A Re_Si center in β-trisilicon tetranitride [P63/m, hexagonal] (total magnetization (μB): 2 for q = +1, 1 for q = 0) was studied in HISS, where its mass-weighted displacement ΔQ between the charge states (+1/0) equals 1.66 amu^½ Å and its largest displacement of an atom between the charge states (+1/0) equals 0.11 Å. the reaction SiClI2* → SiI2* + Cl* on Ni/Si-terminated NiSi(111) was studied in RPBE//rev-vdW-DF2, where its activation barrier from the adsorbed reactant equals 0.21 eV. Within LAK on r2SCAN geometries, an O atom (bonded to 2 In and 1 Ga; 1.51 Å from the defect) at an O vacancy holding two H (charge +2; as one H on metal and a hydroxyl; the missing O was bonded to 2 In and 1 Zn; nearest metals In at 2.0 Å, In at 2.3 Å, Zn at 2.7 Å, Ga at 3.4 Å and Ga at 3.6 Å) in a-InGaZnO4 (remark: such values missed their lab check; a learned potential made the glass; the structure isn't a minimum in HSE06) is found to have a quadrupole coupling C_Q of ¹⁷O of -2.85 MHz. Within r2SCAN molecular dynamics, the recoil ejection of SiF from the surface of Si0.5Ge0.5(100)-(2×1), with one H on each dimer atom, then modified (H replaced by F: 1.6 per nm²) (single trajectory, recoil energy 7.469 eV, whole SiF group kicked along the outward surface normal, 3 Si–Ge bonds to the surface, group's Si atom 1.53 Å below the topmost atom, 1.22 nm² cell, 0 K) is found to have a magnetic moment within the SiF's atomic spheres (at 10.3 fs) of 0.00 μB, a magnetic moment within the SiF's atomic spheres (at 20.8 fs) of 0.00 μB, a magnetic moment within the SiF's atomic spheres (at 32.8 fs) of 0.00 μB, a magnetic moment within the SiF's atomic spheres (at 49.3 fs) of 0.00 μB, a magnetic moment within the SiF's atomic spheres (at 65.8 fs) of 0.00 μB and a magnetic moment within the SiF's atomic spheres (at 86.8 fs) of 0.00 μB. the dissociation of ZrCl2(NH2)2⁺ into ZrCl2(NH2) and NH2⁺ in the gas phase was studied in ωB97M-V//ωB97X-D3(BJ) (remark: not checked against measurements), where its dissociation energy at 0 K equals 6.15 eV. Within ωB97M-V/SMD//B3LYP-D4, the HF-facilitated reaction of water with SiCl(OH)2-Cl that breaks the Si–Cl bond in aqueous solution (1 M etchant, 3 more waters treated explicitly, associative channel) (remark: this method missed its lab check; the change with temperature is unreliable) is found to have a Gibbs energy barrier at 80 °C (largest rise from the reactants or any minimum reached first) of 55.7 kJ/mol and a log10 of the Eyring rate per bond in s⁻¹ (80 °C, 1 mol/L of etchant) of 4.6. Within harmonic transition-state theory on RPBE//rev-vdW-DF2, the dissociation of adsorbed SiBrI into adsorbed SiBr and I on Si/Ti-terminated C54 TiSi2(131) (a < b < c setting) (remark: a lower path, on which other bonds change too, may exist; the barrier may be far too high, as the path may not begin at the reactant's lowest pose; the path may not begin at the reactant's pose) is found to have a log10 of the backward rate constant in s⁻¹ (300 °C, per site at unit coverages) of 7.0. Within transition-state theory on HSE06-D3(BJ)//r2SCAN+rVV10, the reaction O-H* + Hf(MeCp)2Me2 → O-Hf(MeCp)2Me* + CH4 (Hf(MeCp)2Me2 = dimethylbis(methylcyclopentadienyl)hafnium) at a full inhibitor layer of aniline (bound by aniline + OH* → C6H6N* + H2O; 4.2 per nm²), less one molecule per cell, on amorphous HfO2 surface with an OH density of 6.7 nm⁻² (1.19 nm² supercell, gas pressure 10 Pa) (remark: not checked against measurements; a surface atom is drawn up, over an unknown barrier; an unconfirmed saddle; one patch of a glass that a learned potential made; with estimated vibrations) is found to have a log10 of the rate constant of the reaction from the adsorbed state in s⁻¹ (250 °C) of -9.7.